Computed values

With r2SCAN meta-GGA, we obtain for TlVO(SO4)2 in P212121 a me* along a of 0.91 m_0 and an electron effective mass along the c axis of 45 m_0.
With r2SCAN meta-GGA, we obtain for Ni12IrPt3 in P4/mmm a size of the spin moment per nickel atom with spin-orbit interaction included of 0.94 μ_B, a size of the spin moment per iridium atom with spin-orbit interaction included of 0.83 μ_B, a size of the spin moment per platinum atom with spin-orbit interaction included of 0.36 μ_B and a net spin magnetisation including spin-orbit coupling of 12.38 μB per formula unit.